Formula	Space group	Case	Functional	Calculated band gap [eV]
CoNiCuAl3	P4mm	(110) surface, 6.1 Å film	SOGGA	0.00